Calculated properties

Ni2CrSe4 (space group Imma) by DFT (r2SCAN) -> bulk modulus B 73 GPa